DFT results

BiCu₃O₂(SeO₃)₂I (Pmmn, #59)
functional: r2SCAN+rVV10
bulk modulus: 63 GPa

YTaCo₄B₄ (P4/mmm, #123)
functional: DFT-r2SCAN
bulk modulus: 203 GPa

BiIn2RuO8 (Cmmm)
functional: DFT-r2SCAN
bulk modulus: 173 GPa

Sr₂CuRuO₆ (I4/m, #87)
functional: DFT-r2SCAN
bulk modulus: 139 GPa

MoSb₂Se (P2₁/c, #14)
functional: DFT-r2SCAN
bulk modulus: 48 GPa

TiRh₅Ga₄ (P4/mmm, #123)
functional: DFT-r2SCAN
bulk modulus: 211 GPa

beta-manganese tetraborate
functional: r2SCAN+U
bulk modulus: 222 GPa

La₄RhAu₃ (Pmm2, #25)
functional: DFT-r2SCAN
bulk modulus: 71 GPa

MnRhCuSn (F-43m, #216)
functional: DFT-r2SCAN
bulk modulus: 147 GPa

Ba₃Ga₂SnGe (Imm2, #44)
functional: DFT-r2SCAN
bulk modulus: 35 GPa

BaCaPd₂As₂ (P-3m1, #164)
functional: DFT-r2SCAN
bulk modulus: 70 GPa

Ag₃ZnAl₂ (Pmmn, #59)
functional: DFT-r2SCAN
bulk modulus: 104 GPa

BaV₂O₅ (Pmmn, #59)
functional: r2SCAN+U
bulk modulus: 69 GPa

YScIr₂ (P4/mmm, #123)
functional: DFT-r2SCAN
bulk modulus: 157 GPa

MgV₃O₆ (P1, #1)
functional: r2SCAN+U
bulk modulus: 103 GPa

Y₂MgFeC (P4/mmm, #123)
functional: DFT-r2SCAN
bulk modulus: 81 GPa